Computed values

formula & space group & system & functional & remark & result & experiment \\
\hline
C15 Al2Ca & Fd-3m & - & DFT-PBEsol & - & electronic DOS in a window of about ±0.2 eV centered on the Fermi energy 0.475 states/eV per atom; intraband plasma frequency ωp (isotropic average) 5.876 eV; orientationally averaged ρλ figure of merit 11.38 10⁻¹⁶ Ω m² & - \\
AlCo3W2 & Cmmm & on the lattice of Ti2Co3Al & OFR2 & - & electronic DOS in a window of about ±0.2 eV centered on the Fermi energy 0.459 states/eV per atom; DOS spin polarization near EF 17.58 %; maximum atom-resolved spin moment 1.460 μB & - \\
Ge3Ga3Sb3Se2S & P31m & - & r2SCAN+D3(BJ) & - & calculated band gap 0.60 eV & - \\
BrCa3Cl2Sb & P4/mmm & - & DD-r2SCANH & - & calculated lowest direct band-gap energy E_dir 3.388 eV & - \\
fcc palladium & - & +1.6% biaxial strain in the (110) plane, other dimensions held & AM05 & - & electronic DOS in a window of about ±0.2 eV centered on the Fermi energy 2.301 states/eV per atom; mean Fermi velocity ⟨vF⟩ 2.872 10⁵ m/s; intraband plasma frequency ωp (isotropic average) 7.252 eV; orientationally averaged ρλ figure of merit 4.179 10⁻¹⁶ Ω m²; total energy per atom referenced to zero strain 9.711 meV atom⁻¹; mean in-plane stress σ∥ (positive = tensile) 6.446 GPa & unstrained Pd (Fm-3m): plasma energy 5.5 eV \\
C4TaWZr2 & Pmm2 & - & PET-OMat-S (machine-learned potential) & - & lowest zone-center optical phonon frequency (negative if imaginary) 74.60 cm-1 & - \\
AgPtTi2 & P4/mmm & - & DFT-HSE06 & doubtful: it includes the strain energy of another functional's geometry & formation energy -0.35 eV per atom & - \\
Cu2Nb3 & I4/mmm & at 4 GPa & DFT-HSE06 & - & calculated band gap 0.00 eV & - \\
ordered Ga0.25Al0.75As0.5Sb0.5 & P3m1 & - & DFT-PBEsol & - & isotropic shear modulus μ (Hill approximation) 31.05 GPa; Hill Young's modulus EH 79.33 GPa; elastic modulus C11 102.5 GPa; elastic modulus C12 41.83 GPa; elastic modulus C13 29.77 GPa; elastic modulus C33 127.3 GPa & - \\
GeSn3O8 & C2/m & on the lattice of HfSn3O8 & HSEsol & - & calculated lowest direct band-gap energy E_dir 1.857 eV & - \\
ordered Hf1.5Ti0.5RuPtSb2 & C2 & - & SevenNet-l3i5 (machine-learned potential) & - & shear sound speed (polycrystalline) 1.958 km s⁻¹; Debye temperature (elastic) 238.1 K & - \\
CrF5Rb2 & P4/mmm & +3% biaxial strain in the (001) plane & HSE03 & - & calculated band gap 4.88 eV & - \\
AgCa2InS4 & Cm & - & DFT-r2SCAN & - & volume 26.8 Å³/atom & - \\
AsGaGeS & P3m1 & - & r2SCAN+rVV10 & - & calculated band gap 1.11 eV & - \\
ordered GaAs0.8Sb0.2 & R3m & at 3 GPa & DFT (LDA) & - & calculated band gap 0.00 eV & - \\
ordered In0.8Ga0.2P0.4Sb0.6 & R3m & +0.8% biaxial strain in the (0001) plane & DFT-PBEsol & without LO-TO splitting & highest-frequency Γ mode without LO–TO splitting 304 cm-1 & - \\
GaLa2Pt & Amm2 & - & DFT-PBEsol & doubtful & λ 1.603; average distance an electron travels between collisions at 300 K 0.913 nm & - \\
MnRu2Bi & Fm-3m & - & DFT-PBEsol & - & volume 15.5 Å³/atom & - \\
aluminium arsenate & Cmmm & - & DFT-PBEsol & - & electron effective mass 0.30 m_0 & - \\
Ca3Ga2O6 & I4/mmm & at 6 GPa & GW (G0W0@PBEsol) & - & calculated band gap 3.57 eV & - \\
Ca3AsIBr2 & P4/mmm & - & MS2 & - & electron effective mass 0.37 m_0 & - \\
W4Mo & Fmmm & +2.4% uniaxial strain along [010], other dimensions held & DFT-PBEsol & - & electronic DOS in a window of about ±0.2 eV centered on the Fermi energy 0.509 states/eV per atom; total energy per atom referenced to zero strain 13.45 meV atom⁻¹; tension-positive uniaxial stress 11.34 GPa & - \\
InZr4 & I4/m & - & optB88-vdW & - & electronic DOS in a window of about ±0.4 eV centered on the Fermi energy 1.172 states/eV per atom & - \\
AgI4Rb3 & Cmmm & on the lattice of Rb3InI4 & SOGGA11-X & - & calculated lowest direct band-gap energy E_dir 5.184 eV & - \\
AlAsB5P5 & Pm & +2% uniaxial strain along [010] & PET-OMat-S (machine-learned potential) & - & lowest zone-center optical phonon frequency (negative if imaginary) 85.52 cm-1 & - \\
AlFe6Ge & P4/mmm & - & DFT-r2SCAN & - & total magnetic moment per atom 1.85 μB/atom & - \\
C3Hf2NV2 & Pmmm & - & DFT-PBEsol & - & calculated band gap 0.00 eV & - \\
Cu3Ir2Pt & P-6m2 & +0.75% biaxial strain in the (0001) plane & optB88-vdW & - & electronic DOS in a window of about ±0.2 eV centered on the Fermi energy 1.137 states/eV per atom; total energy per atom referenced to zero strain 2.396 meV atom⁻¹; mean in-plane stress σ∥ (positive = tensile) 2.978 GPa & - \\
ordered Ba0.5Sr0.5CaSi & Pmn21 & - & DFT-r2SCAN & - & volume 31.7 Å³/atom & - \\
Ge4PdPt3Ti4 & P-43m & - & PET-MAD-S 1.6 (machine-learned potential) & - & volume 17.5 Å³/atom & - \\
AuF6Mn & R-3 & - & DFT-PBEsol & - & electronic DOS in a window of about ±0.2 eV centered on the Fermi energy 0.615 states/eV per atom; DOS spin polarization near EF 98.86 %; maximum atom-resolved spin moment 2.482 μB & - \\
MgMn4Se2Te3 & I-4m2 & - & DFT-HSE06 & - & formation energy -0.90 eV per atom & - \\